r2SCAN+rVV10 gives the etch step (*Si)3SiH + HBr(g) → (*Si)3SiBr + H2(g) (HBr replacing H) on Si(111) with one H on each top Si atom (A = 1.15 nm² per surface cell) an equilibrium length of the newly formed Si-Br bond in the optimized product structure of 2.26 Å.